DFT results

r2SCAN predicts that Ga2 In1 N5 Y2 in I4mm (fixed Sc2InGa2N5 cell) has an average nearest-neighbor distance of 2.067 angstrom and an average nearest-neighbor distance at the 6-coordinate Y site of 2.276 angstrom.
r2SCAN predicts that ordered NiAl0.5In0.5 in Pmma ([010], [100] shear strain component = +1.2%) has an average nearest-neighbor distance of 2.466 angstrom, a d_min(Al–first shell) of 2.397 angstrom and a d_max from Al to its first coordination shell of 2.945 angstrom.
r²SCAN+D3(BJ) gives VSn2Se6 in C2/m (+3% uniaxial strain along [010], other dimensions held) an average nearest-neighbor distance of 2.623 angstrom, a d_min(V–first shell) of 2.536 angstrom and a d_max from V to its first coordination shell of 2.589 angstrom.
r2SCAN predicts that Ge2SnSiO8 in Pmmm (+2% uniaxial strain along [001], other dimensions held) has an average nearest-neighbor distance of 1.863 angstrom, a d_min(O–first shell) of 1.755 angstrom and a d_max from O to its first coordination shell of 2.054 angstrom.
r2SCAN gives Pt6 Ti1 Y1 in P4/mmm ([110], [001] shear strain component = +2.25%) an average nearest-neighbor distance of 2.752 angstrom, a d_min(Y–first shell) of 2.838 angstrom and a d_max from Y to its first coordination shell of 2.954 angstrom.
r2SCAN predicts that V3Zn2 in I4/mmm (+1.5% uniaxial strain along [110], other dimensions held) has an average nearest-neighbor distance of 2.550 angstrom, a d_min(V–first shell) of 2.550 angstrom and a d_max from V to its first coordination shell of 2.780 angstrom.
r²SCAN+rVV10 predicts that PbSnS2 in Amm2 (+2% biaxial strain in the (001) plane, other dimensions held) has an average nearest-neighbor distance of 2.620 angstrom, a d_min(Sn–first shell) of 2.521 angstrom and a d_max from Sn to its first coordination shell of 2.521 angstrom.
r2SCAN gives Sr3 Tl1 in P4/mmm (fixed Sr3Al cell) an average nearest-neighbor distance of 3.617 angstrom and an average nearest-neighbor distance at the 8-coordinate Tl site of 3.469 angstrom.
PBEsol gives Au4 Cd1 Hf1 in C2/m (fixed HfAu4Zn cell) an average nearest-neighbor distance of 2.793 angstrom and an average nearest-neighbor distance at the 10-coordinate Cd site of 2.858 angstrom.
HSE06 predicts that As1 Ca1 Ga1 O1 in P6_3mc ([0001], [1-100] shear strain component = +0.75%) has an average nearest-neighbor distance of 2.127 angstrom, a d_min(Ga–first shell) of 1.867 angstrom and a d_max from Ga to its first coordination shell of 1.867 angstrom.
r²SCAN+rVV10 gives molybdenum trisulphide (MoS3) in Pnma ((001) plane strained biaxially by +2.4%, remaining dimensions unchanged) an average nearest-neighbor distance of 2.189 angstrom, a d_min(S–first shell) of 2.102 angstrom and a d_max from S to its first coordination shell of 2.534 angstrom.
PBEsol gives Ce1 Mg4 Nd1 Si4 in I4/mmm ([110], [001] shear strain component = +2.25%) an average nearest-neighbor distance of 2.629 angstrom, a d_min(Si–first shell) of 2.279 angstrom and a d_max from Si to its first coordination shell of 2.279 angstrom.
HSE06 predicts that Mg3 Pb4 S7 in R-3m ([1-100], [0001] shear strain component = +0.75%) has an average nearest-neighbor distance of 2.798 angstrom, a d_min(Pb–first shell) of 2.921 angstrom and a d_max from Pb to its first coordination shell of 2.962 angstrom.
r2SCAN gives Co1 Hg3 Ti4 in P4/mmm (fixed Ti4CoZn3 cell) an average nearest-neighbor distance of 2.641 angstrom and an average nearest-neighbor distance at the 14-coordinate Hg site of 2.890 angstrom.
r2SCAN predicts that Al3 Co3 Nb2 in P4mm (under uniaxial strain of +2.25% in the [110] direction, other dimensions fixed) has an average nearest-neighbor distance of 2.568 angstrom, a d_min(Co–first shell) of 2.471 angstrom and a d_max from Co to its first coordination shell of 2.765 angstrom.
r²SCAN+rVV10 predicts that GePt2S4Se2 in P3m1 (on the lattice of SnPt2S4Se2) has an average nearest-neighbor distance of 2.459 angstrom and an average nearest-neighbor distance at the 6-coordinate Ge site of 2.531 angstrom.
r2SCAN gives As1 W1 in Cmcm ((001) plane strained biaxially by +3%, remaining dimensions unchanged) an average nearest-neighbor distance of 2.602 angstrom, a d_min(As–first shell) of 2.582 angstrom and a d_max from As to its first coordination shell of 2.957 angstrom.
r2SCAN gives C4 Mo2 Ta1 W1 in P3m1 ((0001) plane strained biaxially by +2%, remaining dimensions unchanged) an average nearest-neighbor distance of 2.225 angstrom, a d_min(C–first shell) of 2.205 angstrom and a d_max from C to its first coordination shell of 2.295 angstrom.
r2SCAN gives Ca2 Cr2 O5 in P4/mmm (fixed Ca2Ti2O5 cell) an average nearest-neighbor distance of 2.063 angstrom and an average nearest-neighbor distance at the 5-coordinate Cr site of 1.932 angstrom.
r²SCAN+D3(BJ) predicts that In2Sb2S3Te3 in P2/m (+1.2% shear strain between [100] and [010]) has an average nearest-neighbor distance of 2.709 angstrom, a d_min(S–first shell) of 2.528 angstrom and a d_max from S to its first coordination shell of 3.111 angstrom.
r2SCAN predicts that Hf1 Zn1 Zr4 in P4/mmm ((100) plane strained biaxially by +1.5%, remaining dimensions unchanged) has an average nearest-neighbor distance of 3.075 angstrom, a d_min(Zn–first shell) of 2.939 angstrom and a d_max from Zn to its first coordination shell of 3.269 angstrom.
r2SCAN gives tantalum diarsenide (TaAs2) in C2/m ([010], [001] shear strain component = +0.75%) an average nearest-neighbor distance of 2.601 angstrom, a d_min(As–first shell) of 2.432 angstrom and a d_max from As to its first coordination shell of 2.885 angstrom.
r2SCAN gives ordered K0.5Rb0.5CdIrCl6 in C2 (under uniaxial strain of +2% in the [100] direction, other dimensions fixed) an average nearest-neighbor distance of 2.488 angstrom, a d_min(Rb–first shell) of 3.239 angstrom and a d_max from Rb to its first coordination shell of 3.303 angstrom.
HSE06 predicts that Br6 Pd1 Sr1 in R-3 (under uniaxial strain of +2% in the [1-100] direction, other dimensions fixed) has an average nearest-neighbor distance of 2.558 angstrom, a d_min(Br–first shell) of 2.474 angstrom and a d_max from Br to its first coordination shell of 2.475 angstrom.